orthorhombic CoNiZnO4 [#74], at a pressure of 5 GPa | GGA-PBEsol | density of states within about 0.4 eV of the Fermi energy 0.341 states/eV per atom | spin polarization P close to the Fermi level 67.37 % | largest local spin magnetic moment μ_spin 0.786 Bohr magnetons
CrPt5 [Pm] | BEEF-vdW | density of states within about 0.4 eV of the Fermi energy 1.246 states/eV per atom | largest local spin magnetic moment μ_spin 2.625 Bohr magnetons
triclinic C12H12Br4CuN2 [#2], +0.8% (100) biaxial strain | DFT-LDA (remark: doubtful: a missing or small moment may come from starting with too little spin, or none) | density of states within about 0.4 eV of the Fermi energy 0.096 states/eV per atom
rhombohedral FePdSe4 [#148] | r²SCAN+rVV10 | density of states within about 0.4 eV of the Fermi energy 0.585 states/eV per atom
trigonal ordered TiSe1.2Te0.8 [#164] | HISS | density of states within about 0.4 eV of the Fermi energy 0.247 states/eV per atom
monoclinic Ti3Ni2AgAl15 [#8] | GAM | density of states within about 0.4 eV of the Fermi energy 0.511 states/eV per atom
orthorhombic Ga2CrTeO8 [#65] | LDA+SOC | density of states within about 0.4 eV of the Fermi energy 0.206 states/eV per atom | largest local spin magnetic moment μ_spin 1.935 Bohr magnetons | highest atom-resolved orbital moment mL in absolute value 0.021 Bohr magnetons
orthorhombic TiRuSi [#62], uniaxial strain ε = +2% along [010] | GGA-PBEsol (remark: doubtful: the average over energy may be far from the value at the Fermi level itself, and can even change the other way) | density of states within about 0.4 eV of the Fermi energy 0.560 states/eV per atom